Calculated properties

orthorhombic InBr<sub>2</sub> (indium(II) bromide) [Pnna], (001)-oriented surface, 15.5 Å thin film | PET-MAD-S 1.6 (machine-learned potential) | surface energy 0.06 J/m²
orthorhombic YSc<sub>2</sub>N<sub>3</sub>(100) slab [Pmmn], 8.1 Å thin film | DFT-r2SCAN | surface energy 2.78 J/m²